DFT results

- CoRhAl2 [P4/mmm]: r2SCAN average interband ε₂ between 800 and 2500 nm 26
- Y4As2PS [P2/m]: r2SCAN average interband ε₂ between 800 and 2500 nm 0.58
- CaLaIrGe2 [C2/m]: r2SCAN average interband ε₂ between 800 and 2500 nm 25
- SrGe5 [Imma]: r2SCAN average interband ε₂ between 800 and 2500 nm 25
- RhZn2In [I-4m2]: r2SCAN average interband ε₂ between 800 and 2500 nm 15
- DyTiGe [P4/nmm]: r2SCAN average interband ε₂ between 800 and 2500 nm 18
- Ag5Sn [C2]: r2SCAN average interband ε₂ between 800 and 2500 nm 56
- Pd6GaGe [I-42m]: r2SCAN average interband ε₂ between 800 and 2500 nm 38
- CaIrGa3Al [Pmma]: r2SCAN average interband ε₂ between 800 and 2500 nm 13
- Ba2PdAu4Ge3 [P-4m2]: r2SCAN average interband ε₂ between 800 and 2500 nm 26
- Sr2Au6Zn3 [R-3c]: r2SCAN average interband ε₂ between 800 and 2500 nm 35
- MnFe2NiN [P4/mmm]: r2SCAN average interband ε₂ between 800 and 2500 nm 27
- ZrTiW [Imma]: r2SCAN average interband ε₂ between 800 and 2500 nm 47
- Pt3CuAs8 [R-3]: r2SCAN average interband ε₂ between 800 and 2500 nm 17
- FePdPtAu [P4mm]: r2SCAN average interband ε₂ between 800 and 2500 nm 34
- LaCu4Si2 [Cmmm]: r2SCAN average interband ε₂ between 800 and 2500 nm 20